Simulation summary

compound  symmetry  system  method  result
In4Ga2P5As  Pm, No. 6  (100) biaxial strain, ε = +2%  PBE  lattice constant a 5.731 Å; lattice constant b 4.207 Å; lattice constant c 12.66 Å; density 4.506 g/cm³; mean distance to the nearest neighbour 2.500 Å; shortest distance from In to its first shell of neighbours 2.568 Å
LiPbTiH6  F-43m, No. 216  (001) biaxial strain, ε = +2%  PET-OMat-S (machine-learned potential)  volume 12 Å³/atom
Ga2AlNAs2  P3m1  -  PBEsol  lowest optical phonon at the zone centre (negative if imaginary) 52.93 cm⁻¹
In2GaPAs2  P3m1, No. 156  -  PBE  bulk modulus 55 GPa